w-AlN, Hf-Hf pair (Hf_{Al}–Hf_{Al}), charge 0, spin 1, about Cs symmetry, nucleus: Al with 4 N at 1.80 to 1.90 Å, 3.28 Å from the atom with the most spin by r2SCAN on HSE06 geometries (remark: the ground state is unsure; the isotropic part lacks core polarization) => isotropic component of the aluminum-27 hyperfine interaction 36.9 MHz, axial part b of the aluminum-27 hyperfine interaction (A∥ = A_iso + 2b) 2.06 MHz
alpha-Al2O3, C-Zn pair (C_{Al}–Zn_{Al}), charge +3, spin 3/2, about C3 symmetry, nucleus: Al with 6 O at 1.84 to 2.00 Å, 1.86 Å from the atom with the most spin, mean of 3 alike by PBEsol on HSE06 geometries (remark: a state with opposed spins is lower; the ground state is unsure; the isotropic part lacks core polarization) => isotropic component of the aluminum-27 hyperfine interaction -5.94 MHz, axial part b of the aluminum-27 hyperfine interaction (A∥ = A_iso + 2b) 0.30 MHz